At the r²SCAN shifted to the HSE06 gap level, Ra2SrNpO6 in P21/c, no. 14 shows a n_∞ of 1.94, a clamped-ion dielectric permittivity ε(∞) of 3.76, a refractive index n (λ = 589 nm) of 1.97, a long-wavelength birefringence of 0.010, a Δn at 589 nm of 0.011 and a reciprocal dispersive power of 39.
At the DFT (r2SCAN) level, Na3ScCr2S6 in C2/m, no. 12 shows an energy above the convex hull of 16 meV per atom, a cohesive energy of 4.17 eV atom⁻¹ and a ρ of 3.06 g/cm^3.
According to DFT (r2SCAN), YRhInGa4 in P4/mmm, no. 123 has a ρλ product along the least favorable axis of 25.7 ×10⁻¹⁶ Ω m².
According to DFT (r2SCAN), Pa3Ru2RhGa3 in P-62m, no. 189 has an interband contribution to ε_2 at 3 eV of 22 and an interband contribution to ε_2 at 5 eV of 11.
At the DFT (r2SCAN) level, ZnMnCr4Se8 in F-43m, no. 216 shows a G of 33.0 GPa, a modulus of elasticity in tension of 86.6 GPa, a ν of 0.31, a ρ of 5.36 g/cm^3, a bulk modulus of elasticity of 76.5 GPa and a universal elastic anisotropy index of 0.29.
At the DFT (r2SCAN) level, BaHfZn4 in P6/mmm, no. 191 shows a ΔH_f of -0.26 eV atom⁻¹.
According to r²SCAN+rVV10, Ba2NiCu in R3m, no. 160 has a G of 6.0 GPa, a modulus of elasticity in tension of 16.1 GPa, a ν of 0.35, a ρ of 4.93 g/cm^3, a bulk modulus of elasticity of 17.4 GPa and a universal elastic anisotropy index of 10.
At the r²SCAN+rVV10 level, CsAuSnSe3 in C2/m, no. 12 shows an avg. Bader charge (Cs) of 0.83 e, an avg. Bader charge (Au) of -0.11 e, an avg. Bader charge (Sn) of 1.26 e and an avg. Bader charge (Se) of -0.66 e.